First-principles data

## (101) surface of α-cristobalite SiO2 with 4.9 Q³ silanols per nm², reaction La-O-H* + AlMe3 → La-O-AlMe2* + CH4 (next cycle's ligand exchange; following O-H* + LaCp3 → O-La(C5H5)2* + CpH and then O-La(C5H5)2* + H2O → O-La(C5H5)(OH)* + CpH and then O-La(C5H5)(OH)* + H2O → O-La(OH)2* + CpH; the grafted La is bonded to two O and two OH of the surface), slab area 1.63 nm² per cell
r2SCAN+rVV10 results
remark: this method missed its lab check on barriers; the starting surface has a lower form
Ea (from the adsorbed state): 1.19 eV
energy of the transition state with respect to the infinitely separated reactants: -0.91 eV
reverse activation energy relative to the adsorbed products: 1.15 eV